Formula; Functional; Remark; Thermochemical onset at 0 K [eV]
gas-phase dissociative electron attachment e⁻ + InCl2(OEt) → InCl(OEt) + Cl⁻; B2GP-PLYP-D3(BJ)//ωB97X-D3(BJ); not checked against measurements; 0.14
gas-phase dipolar dissociation e⁻ + MoCl(CO)4 → MoCl(CO)3⁻ + CO⁺ + e⁻; r2SCAN-D4//ωB97X-D3(BJ); not checked against measurements; 11.49
Cl⁺ fragment ion production via e⁻ + SiCl2(NH2)2 → SiCl(NH2)2 + Cl⁺ + 2e⁻ in the gas phase; ωB97M-V//ωB97X-D3(BJ); not checked against measurements; 18.02
electron-induced dipolar dissociation of gaseous GeH3Cl into Cl⁻ and GeH3⁺; CCSD(T)//ωB97X-D3(BJ); not checked against measurements; 8.53
gas-phase dissociative ionization e⁻ + TiF4(PMe3) → TiF3(PMe3) + F⁺ + 2 e⁻; ωB97M-V//ωB97X-D3(BJ); not checked against measurements; 22.61
Br–F bond scission on electron attachment to gas-phase BrF giving Br⁻ and neutral F; r2SCAN-D4//ωB97X-D3(BJ); not checked against measurements; -0.79
gas-phase ion-pair formation e⁻ + VMe2 → VMe⁺ + CH3⁻ + e⁻; CCSD(T)//ωB97X-D3(BJ); "not checked against measurements; a structure keeps a stray imaginary mode"; 9.23
gas-phase dissociative ionization e⁻ + W(CO)4(SMe2) → W(CO)4 + Me2S⁺ + 2 e⁻; ωB97M-V//ωB97X-D3(BJ); not checked against measurements; 10.24
the gas-phase ion-pair formation e⁻ + GeCl(OMe) → GeCl⁺ + OCH3⁻ + e⁻; B2GP-PLYP-D3(BJ)//ωB97X-D3(BJ); not checked against measurements; 9.82
formation of the MoO2H⁺/H⁻ ion pair (cation rearranged) in electron collisions with free MoO2H2 molecules; B2GP-PLYP-D3(BJ)//ωB97X-D3(BJ); not checked against measurements; 10.71
electron-induced dipolar dissociation of gaseous MoCl4(NH2) into Cl⁻ and MoCl3(NH2)⁺; CCSD(T)//ωB97X-D3(BJ); "not checked against measurements; some of this molecule's thresholds have a large triples correction"; 6.96
gas-phase dissociative electron attachment e⁻ + MnCp(NH2) → MnCp + NH2⁻; PBE0-D3(BJ)//ωB97X-D3(BJ); not checked against measurements; 2.63
gas-phase dissociative ionization e⁻ + SiMe3(NHSiMe3) → SiMe2(NHSiMe3)⁺ + CH3 + 2 e⁻; ωB97M-V//ωB97X-D3(BJ); not checked against measurements; 9.30
Br⁻ production by DEA to gas-phase GeOBr with GeO as the neutral fragment; CCSD(T)//ωB97X-D3(BJ); not checked against measurements; -2.53
electron-induced dipolar dissociation of gaseous WOI into O⁻ and WI⁺; ωB97M-V//ωB97X-D3(BJ); not checked against measurements; 13.55
gas-phase electron-impact dissociative ionization e + SnCl2(OH2) → SnCl2⁺ + H2O + 2e; CCSD(T)//ωB97X-D3(BJ); not checked against measurements; 10.62